DFT results

Compound  System  Functional  Si–O_LG distance (LG: leaving group) [Å]
the first intermediate in the aqueous cleavage of the Si-O bond of SiF3-OB(OH)2 (a cluster model of borosilicate glass) by H3PO4  3 further explicit waters, etchant at 1 mol/L, associative path; at this point: adduct  B3LYP-D4/C-PCM  1.651
second reaction intermediate (IM2) in the aqueous-phase Si–O scission of the SiO2 model cluster Si(OSiH3)F2-OSiH3 by HF  3 further explicit waters, etchant at 1 mol/L, associative path; at this point: adduct  B3LYP-D4/C-PCM  1.843